DFT results

According to HSE06 on r²SCAN geometries, an O atom (bonded to 3 In and 1 Ga; 3.60 Å from the defect) at interstitial H (charge -1; as H on metal; nearest metals Ga at 1.6 Å, Ga at 2.9 Å, In at 3.0 Å, Zn at 3.5 Å and Ga at 3.5 Å) in amorphous indium gallium zinc oxide with an atomic ratio of In:Ga:Zn = 3:2:1 (remark: such values missed their lab check; a learned potential made the glass; usually not the lowest form at this charge) has a NQCC C_Q for ¹⁷O of -1.54 MHz.

According to LAK on r²SCAN geometries, an O atom (bonded to 1 In and 3 Zn at 1.85 to 2.13 Å) in amorphous In-Zn oxide (In:Zn = 1:5) (defect-free, quenched sample 3) (remark: such values missed their lab check; a learned potential made the glass; the sign means little, as η is near 1) has a NQCC C_Q for ¹⁷O of -1.74 MHz.